Calculated properties

crystal	symmetry	theory	remark	energy of mixing from GaAl3N4 and GaSc3N4 in the C2/m structure [meV/atom]
ordered Ga0.25Sc0.25Al0.5N	#8	rVV10	doubtful: it includes the strain energy of another functional's geometry	45.68